Calculated properties

Crystal; Space group; Case; Functional; Remark; Result
amorphous gallium zinc oxide with an atomic Ga:Zn ratio of 1:2; -; "O atom (bonded to 3 Ga; 3.62 Å from the defect) at an O vacancy (charge +2; the missing O was bonded to 1 Ga and 2 Zn; nearest metals Zn at 2.0 Å, Ga at 2.0 Å, Zn at 2.2 Å, Ga at 3.2 Å and Zn at 3.2 Å)"; LAK on r2SCAN geometries; "such values missed their lab check; a learned potential made the glass; includes a lasting rearrangement of the glass"; quadrupole coupling C_Q of ¹⁷O 4.93 MHz
gas-phase adduct of CuI with H2O2 preceding protonolysis to Cu(OOH) and HI; -; singlet; ωB97X-D3(BJ); -; "Cu-I distance (bond that the reaction breaks) 2.37 Å; Cu-I Mayer bond order (bond that the reaction breaks) 1.04; H-O distance (bond that the reaction breaks) 0.97 Å; H-O Mayer bond order (bond that the reaction breaks) 0.94; Cu-O distance (bond that the reaction forms) 2.00 Å; Cu-O Mayer bond order (bond that the reaction forms) 0.32"
a-In–Ga–Zn–O with cation ratio In:Ga:Zn = 2:1:2; -; "In atom (bonded to 6 O; 2.64 Å from the defect) at interstitial H (charge +1; as a hydroxyl; nearest metals Zn at 2.4 Å, Zn at 2.4 Å, In at 2.5 Å, In at 2.6 Å and Ga at 2.7 Å)"; DFT-r2SCAN; "not checked against measurements; a learned potential made the glass; without the cell's charged background, about 0.2 eV higher per unit of positive charge; with the core hole its sign may differ"; "initial-state In 1s binding-energy shift (relative to its element's mean in the defect-free film) -0.19 eV; initial-state In 1s binding-energy shift (relative to the same atom without the defect) 0.38 eV"
ZrSe2/CuBiP2Se6 heterostructure (monolayer on polar monolayer); -; √3×√3 on 1×1 cells, rotated by 30°, the polar layer strained to fit, the polar layer's dipole away from ZrSe2, which lies on its side without the Cu; r2SCAN+rVV10; not checked against measurements; "interlayer binding energy 16.72 meV/Å²; interlayer spacing between the facing atomic planes 3.170 Å; electrostatic potential step (vacuum above minus below) -0.391 V; electron transfer from the polar layer to ZrSe2 2.61 ×10¹² cm⁻²"
bare α-Al2O3(0001); -; "reaction Si2Cl6 → SiCl3* + SiCl3* (dissociative adsorption; SiCl3 = trichlorosilyl), 1.37 nm² cell"; HSE06-D3(BJ)//r2SCAN+rVV10; not checked against measurements; "adsorption energy before reaction (negative if bound) -1.30 eV; reaction energy (from the separated reactants to the product) -2.62 eV"
HfF4(100); -; ligand transfer F* + SiBr4 → Br* + SiFBr3, which hands Br to a top Hf atom (originally bonded to 6 F), 1.52 nm² cell; ωB97M-V//r2SCAN+rVV10; not checked against measurements; "adsorption energy before reaction (negative if bound) -0.64 eV; reaction energy (from the separated reactants to the adsorbed products, before desorption) -0.80 eV; reaction energy (from the separated reactants to the separated products, in the surface's lowest form found) -0.30 eV"
bare Rh(111) surface; -; "surface Rh atom (bonded to 9 Rh, and to I of the adsorbate; 0.1 Å above the adsorbate-free surface's top heavy atom; one of 3 alike) beside reacted HI (split into I (on Rh) and H (on Rh)), coverage 1.01 per nm²"; PBEsol ΔSCF on r2SCAN+rVV10 geometries; "its lab check passed, but had no case like this; other products may be lower"; "core-level Rh 3d5/2 binding energy (from the Fermi level, calibrated to one measured line) 306.87 eV; core-level Rh 3d5/2 binding-energy shift (relative to the substrate's own line) -0.34 eV"
2H-WSe2; P63/mmc; N on Se's site next to a vacancy of Se, 2H polytype, at the measured lattice, charge -1, C1 symmetry, local vibrational mode: the 4th highest of 4, mostly of atoms other than the defect's N, in a phonon gap; DFT-r2SCAN; the ground state's spin is unsure; "share of the mode's kinetic energy (on a W 1.99 Å from the defect's N) 0.20; share of the mode's kinetic energy (on a W 2.01 Å from the defect's N) 0.19; share of the mode's kinetic energy (on a W 2.04 Å from the defect's N) 0.17"